Computed values

We ran DFT (PBEsol) on Sn₅Ge₂Si₃ (space group No. 160) (at 2 GPa) and found that its lowest optical phonon frequency at Γ (imaginary shown as negative) is 25.07 cm⁻¹.

We ran DFT (PBEsol) on Sr2CaLaIr (space group P4/mmm) and found that its lowest optical phonon frequency at Γ (imaginary shown as negative) is 51.12 cm⁻¹, its basal-plane ρe-ph at 300 K is 27.51 uOhm cm, its c-axis electron-phonon resistivity at 300 K is 36.36 uOhm cm, its electron-phonon coupling constant λ is 0.190 and its electron mean free path at 300 K is 9.334 nm.

We ran DFT (r2SCAN) on NaPS₃ (space group No. 71) and found that its lowest optical phonon frequency at Γ (imaginary shown as negative) is -69.19 cm⁻¹, its average high-frequency dielectric constant is 3.998 and its zero-frequency electronic refractive index (directional average) is 1.999.

When L10 NiPt is calculated with AM05, the lowest optical phonon frequency at Γ (imaginary shown as negative) is 192.8 cm⁻¹.

When NbSiAs (space group No. 129) (keeping the NbSiSb lattice) is calculated with PET-MAD-S 1.6 (machine-learned potential), the lowest optical phonon frequency at Γ (imaginary shown as negative) is 105.3 cm⁻¹.

We ran DFT (PBEsol) on InAu₂AsS₄ (space group No. 1) (at 2 GPa) and found that its lowest optical phonon frequency at Γ (imaginary shown as negative) is 42.65 cm⁻¹.

When In2GaAs2Sb (space group P-3m1) is calculated with PET-MAD-S 1.6 (machine-learned potential), the lowest optical phonon frequency at Γ (imaginary shown as negative) is 45.44 cm⁻¹.

When Sr₂ZnO₃ (space group No. 71) is calculated with DFT (PBEsol), the lowest optical phonon frequency at Γ (imaginary shown as negative) is -88.80 cm⁻¹.

We ran DFT (r2SCAN) on MoGe (space group No. 198) and found that its lowest optical phonon frequency at Γ (imaginary shown as negative) is 103.0 cm⁻¹.

When YRh2Sn (space group I4/mmm) is calculated with hybrid DFT (HSE06), the lowest optical phonon frequency at Γ (imaginary shown as negative) is 124.7 cm⁻¹.

We ran DFT (PBEsol) on L12 Pt₃Al and found that its lowest optical phonon frequency at Γ (imaginary shown as negative) is 103.5 cm⁻¹.

We ran MACE-MPA-0 (machine-learned potential) on CuCdAlS3 (space group Cm) (-1% biaxial strain in the (001) plane) and found that its lowest optical phonon frequency at Γ (imaginary shown as negative) is 56.67 cm⁻¹.